Computed values

HISS predicts that the (10-11) surface of KTaO3 (R-3) (13.6 Å film) has a valence band maximum below the vacuum level of 7.55 eV.